Q: What does MACE-MPA-0 (machine-learned potential) give for Y2Sc2InN5 [C2]?
A: The volume is 13.1 Å3/atom.

Task: estimate the rVV10 result for AlInTeS₂ [Cm].
Answer: harmonic mean of the directional hole effective masses 0.523 mₑ, polycrystalline shear modulus in the Voigt-Reuss-Hill approximation 14.25 GPa, modulus of elasticity (Hill average) 37.45 GPa, maximum phonon frequency at Γ (simulation cell) 451.7 cm⁻¹, excess enthalpy over a mechanical mixture of Cmc21 InAlS₃ and Cmc21 InAlTe₃ 48.33 meV per atom and VRH Poisson's ratio 0.314

Task: estimate the r2SCAN result for a (110) film of Ta4WMo (about 9 Å thick, with Fe for the outermost W).
Answer: work function Φ 4.54 eV

Task: estimate the HISS result for the GaZnAg(110) surface [I4mm] (thickness t = 12.2 Å) (remark: doubtful: it includes the strain energy of another functional's geometry).
Answer: surface formation energy 0.44 J m⁻²

Task: estimate the r2SCAN result for F_O (4-fold site) in perovskite gadolinium chromite (1 out of 24) (remark: not the ground state).
Answer: energy of substitution 0.97 eV

Q: What does PET-OMat-S (machine-learned potential) give for Cd substituting for Ga in SrAu2ZnGa [I-4m2] (1 in 5)?
A: The energy of substitution is 0.17 eV.

Q: What does r2SCAN give for a neutral Bi-on-Sb antisite in Sc2SbBi [R-3m] (28-atom cell)?
A: The near-Fermi-level density of states (DOS, window half-width ≈ 0.4 eV) is 0.175 states/eV per atom.

Task: estimate the SevenNet-l3i5+D3(BJ) (machine-learned potential) result for P_Te in HgMg₃Te₄ [P4̄3m] (1 out of 16).
Answer: energy of substitution 0.57 eV

Q: What does r2SCAN+D3(BJ) give for a sheet of WMo2ReS8 [Cm] (1 layer)?
A: The near-Fermi-level density of states (DOS, window half-width ≈ 0.2 eV) is 0.304 states/eV per atom.

Task: estimate the r2SCAN result for Sr_Rb (site 2 of 2) in SnThRb₂S₄ [P2/m] (1 out of 8).
Answer: unit-cell parameter a 7.401 angstrom, b lattice parameter 4.213 angstrom, c-axis lattice parameter 7.816 angstrom, ⟨d⟩ from the doped site to its 6 NNs 3.214 angstrom and relative change in mean atomic volume -2.780 %

Task: estimate the PBEsol result for a slab model of the (110) surface of CuScSe₂ (~11 Å thick, indexed on the ordered crystal's axes, outermost Se replaced by Te).
Answer: ⟨dNN⟩ 2.437 angstrom, thickness d from the bottommost to the topmost atom 10.93 angstrom and minimum distance d_min from a substitution site to any atom in the rest of the slab 2.507 angstrom

Task: estimate the PBEsol result for PdCaO₃ [P6₃22] (remark: doubtful).
Answer: average electron effective mass 2.06 mₑ